## K5AuCl4 (space group C2/m), neutral Cl vacancy, Cl-rich
r²SCAN+rVV10 results
energy of formation: 4.87 eV

## AgCuZnSnTe4 (space group I-4), neutral zinc-site vacancy, in the zinc-rich limit
r²SCAN+rVV10 results
energy of formation: 1.45 eV